LaRhAsO (P4/nmm)
functional: r2SCAN-L
density of states within about 0.2 eV of the Fermi level: 0.580 states/eV per atom

UAs (Fm-3m), (001) surface, 14.2 Å film
functional: MACE-MPA-0 (machine-learned potential)
surface energy: 0.94 J/m²

2H-YCuO2 (P63/mmc), Au substituting for Cu, 1 in 8
functional: r²SCAN
substitution energy: 0.66 eV

TiTa2Ru4Al (11-20) (No. 166), 4.3 Å thin film
functional: HSE06
work function: 4.51 eV

V2CuAl (P4/mmm), neutral Cu-on-V antisite, 32-atom cell, from the pure elements
functional: r²SCAN
defect formation energy: 0.74 eV

L10 TaIr
functional: r2SCAN+SOC
density of states within about 0.2 eV of the Fermi level: 0.729 states/eV per atom
mean Fermi velocity: 6.238 10⁵ m/s

ordered Cd0.6Zn0.4Te (No. 119)
functional: PET-MAD-S 1.6 (machine-learned potential)
elastic constant C44: 22.82 GPa
Poisson's ratio (Hill average): 0.319
longitudinal speed of sound in a polycrystal: 3.360 km/s
transverse speed of sound in a polycrystal: 1.733 km/s
elastic Debye temperature: 181.2 K

InGa4P4As (Cm)
functional: GGA-PBEsol
longitudinal speed of sound in a polycrystal: 5.504 km/s
transverse speed of sound in a polycrystal: 3.163 km/s
elastic Debye temperature: 375.8 K

GaGeSe (No. 166)
functional: PET-OMat-S+D3(BJ) (machine-learned potential)
remark: without LO-TO splitting
top optical phonon: 298 cm⁻¹

SrRh2B2N (No. 139), neutral boron on the nitrogen site (B_{N}), 30-atom simulation cell
functional: r²SCAN
density of states within about 0.4 eV of the Fermi level: 0.300 states/eV per atom

La2Pt3InGe4 (No. 115), neutral lanthanum on the platinum site (La_{Pt}) (4-fold site), vs. pure elements, 30 atoms/cell
functional: SG4
remark: doubtful: it includes the strain energy of another functional's geometry
defect formation energy: 1.74 eV

Ni2Fe2Co3 (Cm)
functional: HSE06
net moment: 1.88 μB per atom

Ag4TeSeS6 (No. 1)
functional: DD-r2SCANH
computed band gap: 2.51 eV

Ca3Mg7In4 (P-1), neutral H interstitial, 28-atom cell, from the pure elements
functional: vdW-DF
remark: doubtful: it includes the strain energy of another functional's geometry
defect formation energy: 0.12 eV

barium ruthenate (No. 186), fluorine dopant on an oxygen site (F_{O}), x_F = 8.33%
functional: r²SCAN
mean distance from the doped site to its 2 nearest neighbours: 2.170 Å

LaPbSbO6 (11-20) (No. 149), 5.5 Å thin film
functional: HISS
remark: doubtful: it includes the strain energy of another functional's geometry
surface energy: 1.11 J/m²

Y3GeTe2 (Immm), (100) surface, 4.2 Å film
functional: GGA-PBEsol
work function: 3.36 eV

Y6ZnSe5 (No. 12), neutral selenium-site vacancy (V_{Se}) (site 2 of 3), vs. pure elements, 36 atoms/cell
functional: r²SCAN
defect formation energy: 4.65 eV

shandite Co3Sn2Se2 (No. 166), neutral cobalt-site vacancy (V_{Co}), 28-atom simulation cell
functional: r²SCAN
remark: doubtful
net spin moment of the cell: 13.31 μB

BiSO3F (010) (No. 11), 3.5 Å thin film
functional: r²SCAN
surface energy: 0.38 J/m²

Fe5Pt4Ni (No. 47)
functional: PET-OMat-S (machine-learned potential)
energy of formation: -0.19 eV per atom

Ti3W3Al2 (No. 155)
functional: EAM (force field)
bulk modulus: 180 GPa

Cu3Al (P63/mmc), neutral H interstitial, 24-atom cell
functional: AM05
density of states within about 0.4 eV of the Fermi level: 0.288 states/eV per atom

Fe4RhPd4 (I4/mmm), neutral Rh-on-Pd antisite, 27-atom cell
functional: GGA-PBEsol
density of states within about 0.4 eV of the Fermi level: 1.046 states/eV per atom
spin polarisation near the Fermi level: -36.99 %
net spin moment of the cell: 40.39 μB
largest spin moment on one atom: 2.986 μB

Ca2Mg3Au2Ga (No. 8), neutral magnesium-site vacancy (V_{Mg}) (next to 3 Au, 5 Ca and 4 Mg), 48-atom simulation cell
functional: r²SCAN
mean outward shift of the defect site's first shell of neighbours: -0.012 Å
largest shift of a host atom: 0.183 Å

Cu3Au-type PtNi3, vanadium dopant on a nickel site, 1 of 24 replaced
functional: GGA-PBEsol
density of states within about 0.4 eV of the Fermi level: 1.521 states/eV per atom
spin polarisation near the Fermi level: -39.03 %
largest spin moment on one atom: 0.639 μB

Ca2Pd6Ga (001) (No. 12), 17.6 Å thin film
functional: r2SCAN+D3(BJ)-ATM
density of states within about 0.2 eV of the Fermi level: 0.351 states/eV per atom

NbMoGe4 (C2/m)
functional: HISS
density of states within about 0.4 eV of the Fermi level: 0.239 states/eV per atom

BaSrCa2Sn2 (Pmn21)
functional: HSE06
mean distance from Sr to its 16 nearest neighbours: 4.055 Å

LaSe2 (P21/c), (001) surface, 12.6 Å film
functional: GGA-PBEsol
ionization potential: 4.63 eV

La3RhPt2In3 (No. 157), aluminum dopant on an indium site (Al_{In}), 1 of 9 replaced
functional: HSE06
density of states within about 0.4 eV of the Fermi level: 0.545 states/eV per atom

Ni4Cu3Zn (100) (No. 139), 4.0 Å thin film
functional: HISS
remark: doubtful: it includes the strain energy of another functional's geometry
surface energy: 0.73 J/m²